Relaxed structures from a DFT study of these cases:
- bulk tetragonal (P4mm) PbTiO3; stress-free
- bulk CsCl-type RuAl; stress-free
- a shorted capacitor of tetragonal (P4mm) PbTiO3 (001) between Ru-ended RuAl(001) electrodes; 16 cation planes thick, ending in TiO2 below and PbO above, CsCl-type RuAl strained to fit the film, abrupt single-domain model

They can include metastable forms, forms that only their symmetry keeps from distorting, and reference structures, such as a clean host or a free molecule. Many lattices were held, and may come from another functional. Learned potentials proposed many of the starting structures, and made any amorphous part.

A periodic stack of film and electrode (6 Al, 24 O, 8 Pb, 8 Ru and 8 Ti atoms), relaxed in r2SCAN+rVV10 with its third lattice vector free:
54
Lattice="3.8785 0 0 0 3.8785 0 1.9393 0 46.1995" pbc="T T T"
Pb 0 0 0.006
O 1.939 0 1.613
O 3.879 1.939 1.612
Ti 1.939 1.939 1.946
O 1.939 1.939 3.719
Pb 3.879 0 4.178
O 1.939 0 5.786
O 3.879 1.939 5.786
Ti 1.939 1.939 6.119
O 1.939 1.939 7.892
Pb 3.879 0 8.349
O 1.939 0 9.957
O 3.879 1.939 9.957
Ti 1.939 1.939 10.29
O 1.939 1.939 12.062
Pb 3.879 0 12.517
O 1.939 0 14.123
O 3.879 1.939 14.122
Ti 1.939 1.939 14.454
O 1.939 1.939 16.227
Pb 3.879 0 16.684
O 1.939 0 18.292
O 3.879 1.939 18.291
Ti 1.939 1.939 18.625
O 1.939 1.939 20.398
Pb 3.879 0 20.857
O 1.939 0 22.467
O 3.879 1.939 22.467
Ti 1.939 1.939 22.8
O 1.939 1.939 24.574
Pb 3.879 0 25.027
O 1.939 0 26.634
O 3.879 1.939 26.634
Ti 1.939 1.939 26.977
O 1.939 1.939 28.769
Pb 3.879 0 29.174
Ru 1.939 1.939 31.65
Ru 3.879 0 31.84
Al 1.939 0 33.42
Al 3.879 1.939 33.42
Ru 3.879 0 35.09
Ru 1.939 1.939 35.116
Al 1.939 0 36.738
Al 3.879 1.939 36.739
Ru 3.879 0 38.392
Ru 1.939 1.939 38.39
Al 1.939 0 39.997
Al 3.879 1.939 40.003
Ru 3.879 0 41.632
Ru 1.939 1.939 41.629
O 3.879 0 43.655
O 1.939 1.939 43.651
Ti 3.879 1.939 43.988
O 3.879 1.939 45.767

A periodic stack of film and electrode (6 Al, 24 O, 8 Pb, 8 Ru and 8 Ti atoms), relaxed in r2SCAN+rVV10 with its third lattice vector free:
54
Lattice="3.8785 0 0 0 3.8785 0 1.9393 0 44.9486" pbc="T T T"
Pb 3.879 0 0.036
O 1.939 0 1.65
O 3.879 1.939 1.65
Ti 1.939 1.939 1.958
O 1.939 1.939 3.741
Pb 3.879 0 4.157
O 1.939 0 5.791
O 3.879 1.939 5.791
Ti 1.939 1.939 6.102
O 1.939 1.939 7.886
Pb 3.879 0 8.297
O 1.939 0 9.931
O 3.879 1.939 9.93
Ti 1.939 1.939 10.238
O 1.939 1.939 12.024
Pb 3.879 0 12.433
O 1.939 0 14.065
O 3.879 1.939 14.065
Ti 1.939 1.939 14.372
O 1.939 1.939 16.157
Pb 3.879 0 16.566
O 1.939 0 18.198
O 3.879 1.939 18.198
Ti 1.939 1.939 18.503
O 1.939 1.939 20.289
Pb 3.879 0 20.695
O 1.939 0 22.327
O 3.879 1.939 22.327
Ti 1.939 1.939 22.63
O 1.939 1.939 24.42
Pb 3.879 0 24.813
O 1.939 0 26.449
O 3.879 1.939 26.449
Ti 1.939 1.939 26.741
O 1.939 1.939 28.545
Pb 3.879 0 28.889
O 1.939 0 30.501
O 3.879 1.939 30.493
Ti 1.939 1.939 30.763
Ru 1.939 0 32.63
Ru 3.879 1.939 32.628
Al 3.879 0 34.223
Al 1.939 1.939 34.254
Ru 1.939 0 35.843
Ru 3.879 1.939 35.847
Al 3.879 0 37.477
Al 1.939 1.939 37.478
Ru 1.939 0 39.12
Ru 3.879 1.939 39.104
Al 3.879 0 40.759
Al 1.939 1.939 40.76
Ru 1.939 0 42.242
Ru 3.879 1.939 42.646
O 3.879 1.939 44.519
